Hf2GeSi (space group No. 51), (001) slab, slab: large
functional: RPBE
DFT-RPBE CO adsorption energy: -0.92 eV

Y4BiSb3 (space group P63/mmc)
functional: RPBE
remark: −0.61 eV on another face
DFT-RPBE CO adsorption energy: -1.86 eV

Rh3In5GaTe (rhodium indium gallium telluride) (space group No. 42)
functional: RPBE
DFT-RPBE CO adsorption energy: -1.39 eV

NaYIr4Si4 (sodium yttrium iridium silicide) (space group No. 123), (001) slab
functional: RPBE
DFT-RPBE CO adsorption energy: -0.21 eV

ThMo6Se8 (thorium molybdenum selenide) (space group No. 148), (11-20) slab
functional: RPBE
DFT-RPBE CO adsorption energy: -1.04 eV

La5YIr3 (space group Cm), (001) surface, slab: large
functional: RPBE
DFT-RPBE CO adsorption energy: -0.88 eV

Ni2GeSi3 (space group No. 166), (0001) slab
functional: RPBE
DFT-RPBE CO adsorption energy: -0.07 eV

Nb12N13 (niobium nitride) (space group No. 119), (001) slab, slab: large
functional: RPBE
DFT-RPBE CO adsorption energy: -0.28 eV

HfIr5Ga2 (space group I4/mmm), (114) surface
functional: RPBE
DFT-RPBE CO adsorption energy: -2.11 eV

CaCuN (calcium copper nitride) (space group No. 131)
functional: RPBE
remark: −1.69 eV on another face
DFT-RPBE CO adsorption energy: -1.30 eV

YPt5Si (space group P4/mmm), (001) surface
functional: RPBE
DFT-RPBE CO adsorption energy: -0.98 eV

AgBi2Te4 (silver bismuth telluride) (space group No. 166), (0001) slab
functional: RPBE
DFT-RPBE CO adsorption energy: -0.01 eV
DFT-RPBE COOH adsorption energy: 0.40 eV
DFT-RPBE adsorption energy of CO relative to that of COOH: -0.41 eV

Ni3Ga2Al intermetallic (space group No. 191), (0001) slab
functional: RPBE
DFT-RPBE CO adsorption energy: -1.43 eV

Co3CuGa4 intermetallic (space group No. 229), (110) slab
functional: RPBE
DFT-RPBE CO adsorption energy: -1.34 eV

Sn2SbTe (space group No. 160), (0001) slab
functional: RPBE
DFT-RPBE CO adsorption energy: -0.02 eV
DFT-RPBE COOH adsorption energy: 0.01 eV
DFT-RPBE adsorption energy of CO relative to that of COOH: -0.03 eV

Ni5Zn3GaAs (nickel zinc gallium arsenide) (space group No. 160)
functional: RPBE
remark: −1.12 eV and −1.27 eV on other faces
DFT-RPBE CO adsorption energy: -1.37 eV

TiRh3Ga2 intermetallic (space group No. 164), (0001) slab
functional: RPBE
DFT-RPBE CO adsorption energy: -0.90 eV

Ru2PtSn6 (space group P-3m1)
functional: RPBE
remark: −1.46 eV on another face
DFT-RPBE CO adsorption energy: -1.69 eV

Au6AlSe2 (gold aluminum selenide) (space group No. 11), (001) slab
functional: RPBE
DFT-RPBE CO adsorption energy: -0.02 eV
DFT-RPBE COOH adsorption energy: -0.15 eV
DFT-RPBE adsorption energy of CO relative to that of COOH: 0.13 eV

Ir4GaAl3 (space group P4/mmm), (001) surface
functional: RPBE
DFT-RPBE CO adsorption energy: -0.67 eV

MgCuGa2 intermetallic (space group No. 123), (102) slab
functional: RPBE
remark: relaxed again to a volume 9% larger than its try's
DFT-RPBE CO adsorption energy: -0.25 eV

Ba2PdGaSiP (space group No. 25), (111) slab
functional: RPBE
DFT-RPBE CO adsorption energy: -1.13 eV

CuPdO2 (copper palladium oxide) (space group No. 47), (100) slab
functional: RPBE
DFT-RPBE CO adsorption energy: -1.36 eV
DFT-RPBE COOH adsorption energy: -1.18 eV
DFT-RPBE adsorption energy of CO relative to that of COOH: -0.18 eV